According to SCAN+rVV10, the (11-20) face of Au2SnSb in R-3m, #166 (8.1 Å film) (remark: doubtful: it includes the strain energy of another functional's geometry) has a specific surface energy of 0.86 J m⁻².

At the r2SCAN+D3(BJ) level, the (100) face of CdVO3 in Pnma, #62 (7.1 Å film) shows a specific surface energy of 0.95 J m⁻².

According to EAM (force field), the (001) face of MgAuAg3 in Cmcm, #63 (8.1 Å film) has a specific surface energy of 0.84 J m⁻².

At the HISS level, the (001) face of Ag8Sn in I4/mmm, #139 (8.1 Å film) (remark: doubtful: it includes the strain energy of another functional's geometry) shows a specific surface energy of 0.82 J m⁻².

At the HSE06 level, the (001) surface of RhGa4 in P-421c (13.0 Å film) (remark: doubtful: it includes the strain energy of another functional's geometry) shows a specific surface energy of 1.12 J m⁻².

At the r2SCAN level, the (100) face of PtGeTe in Pca21, #29 (12.5 Å film) shows a specific surface energy of 0.94 J m⁻².

At the PBEsol+D3 level, the (100) face of CsO2Cl in Cmcm, #63 (9.7 Å film) (remark: doubtful: it includes the strain energy of another functional's geometry) shows a specific surface energy of 0.37 J m⁻².

According to PET-MAD-S 1.6 (machine-learned potential), the (11-20) face of In3Se in R-3m, #166 (7.8 Å film) has a specific surface energy of 0.34 J m⁻².

At the r2SCAN level, the (100) face of InGa3Al2P6 in C2, #5 (11.7 Å film) shows a specific surface energy of 0.96 J m⁻².

At the PET-OMat-S (machine-learned potential) level, the (100) surface of MnIr2Ni6 in P-1 (8.6 Å film) (remark: not the ground state) shows a specific surface energy of 2.74 J m⁻².

At the rev-vdW-DF2 level, the (11-20) face of HfZrPd4In2 in P-6m2, #187 (11.2 Å film) (remark: doubtful: it includes the strain energy of another functional's geometry) shows a specific surface energy of 1.58 J m⁻².

According to PET-OMAD-S (machine-learned potential), the (100) face of HfTaAu in P4/nmm, #129 (6.9 Å film) has a specific surface energy of 2.23 J m⁻².

According to r2SCAN, the (100) face of WTiO4 in P21212, #18 (9.3 Å film) has a specific surface energy of 1.25 J m⁻².

At the SevenNet-0 (machine-learned potential) level, the (11-20) surface of TaV3Ga2C2 in P3m1 (7.4 Å film) shows a specific surface energy of 2.30 J m⁻².

According to LDA, the (11-20) face of Hf2ZrNbN4 in R-3m, #166 (6.3 Å film) (remark: doubtful: it includes the strain energy of another functional's geometry) has a specific surface energy of 3.18 J m⁻².

According to HISS, the (010) face of V5Ru6Zn in Cmmm, #65 (18.9 Å film) (remark: doubtful: it includes the strain energy of another functional's geometry) has a specific surface energy of 3.04 J m⁻².

According to r2SCAN, the (110) face of Sc3RhGa2 in P4/mmm, #123 (4.6 Å film) has a specific surface energy of 1.40 J m⁻².

At the vdW-DF3-opt1 level, the (110) face of LiNbOsSn in F-43m, #216 (11.1 Å film) (remark: doubtful: it includes the strain energy of another functional's geometry) shows a specific surface energy of 2.15 J m⁻².

At the r2SCAN+SOC level, the (101) face of Ta3Mo in P4/nmm, #129 (9.4 Å film) (remark: doubtful: it includes the strain energy of another functional's geometry) shows a specific surface energy of 3.03 J m⁻².

At the r2SCAN level, the (110) face of TiRuRhZn in F-43m, #216 (8.5 Å film) shows a specific surface energy of 2.17 J m⁻².

At the PET-OMat-S (machine-learned potential) level, the (010) face of Ga2AlBAs4 in Cm, #8 (7.7 Å film) shows a specific surface energy of 0.53 J m⁻².

At the r2SCAN+D3(BJ) level, the (10-10) surface of HfN in P63/mmc (13.5 Å film) (remark: doubtful: it includes the strain energy of another functional's geometry) shows a specific surface energy of 2.60 J m⁻².

At the PBEsol level, the (110) face of AuAg4 in I4/m, #87 (13.6 Å film) shows a specific surface energy of 1.23 J m⁻².

At the PBEsol level, the (100) face of Ta3Mo5 in I4/mmm, #139 (4.5 Å film) shows a specific surface energy of 3.04 J m⁻².

At the PBEsol level, the (001) face of TiNiSi-type YPdAl (15.3 Å film) shows a specific surface energy of 1.59 J m⁻².

According to HSE06, the (11-20) face of RbIrTe2 in R-3m, #166 (8.2 Å film) (remark: doubtful: it includes the strain energy of another functional's geometry) has a specific surface energy of 0.55 J m⁻².

At the PET-MAD-S 1.6 (machine-learned potential) level, the (010) face of CaMg5Cu2 in Immm, #71 (8.2 Å film) shows a specific surface energy of 0.78 J m⁻².

At the HSEsol+SOC level, the (0001) surface of TaSn2 in P6422 (12.3 Å film) (remark: doubtful: it includes the strain energy of another functional's geometry) shows a specific surface energy of 1.50 J m⁻².

At the PBEsol level, the (010) face of LaAsS in Pnma, #62 (5.9 Å film) shows a specific surface energy of 1.32 J m⁻².

According to r2SCAN, the (11-20) face of FrCrSe2 in R3m, #160 (7.7 Å film) has a specific surface energy of 0.27 J m⁻².

According to r2SCAN, the (100) face of IrF4 in Fdd2, #43 (14.0 Å film) has a specific surface energy of 0.67 J m⁻².

According to HSE06, the (100) surface of NaAgIn2Te4 in I-42m (12.8 Å film) has a specific surface energy of 0.49 J m⁻².